Simulation summary

## cubic yttrium sesquioxide, substitutional Ni impurity at the Y site, charge 0, spin 1/2, on the Y site with 6 O at a mean 2.28 Å, about Ci symmetry, nucleus: Y with 6 O at 2.23 to 2.34 Å, 3.96 Å from the atom with the most spin, mean of 2 alike
HSE results
remark: hardly checked against measurements for such a metal; the isotropic part lacks core polarization
isotropic HFCC of ⁸⁹Y: 0.43 MHz
⁸⁹Y dipolar hyperfine coupling constant T (A∥ = A_iso + 2T): 0.29 MHz

## α-aluminum(III) oxide in R-3c, substitutional Y impurity at the Al site paired with a substitutional C impurity at the O site, charge +1, spin 1/2, about C1 symmetry, nucleus: Y with 6 O at 2.06 to 3.06 Å and 1 C at 2.49 Å, part of the defect, 2.49 Å from the atom with the most spin
PBEsol on HSE06 geometries results
remark: a lower, rearranged state exists; the isotropic part lacks core polarization
isotropic HFCC of ⁸⁹Y: -19.4 MHz
⁸⁹Y dipolar hyperfine coupling constant T (A∥ = A_iso + 2T): -4.63 MHz